DFT results

HSE06 predicts that Li2YSbTeSe3 (Pm, monoclinic) has a theoretical E_gap of 1.49 eV. evGW0@r²SCAN gives CaHfO3 (Cmcm) a theoretical E_gap of 5.33 eV.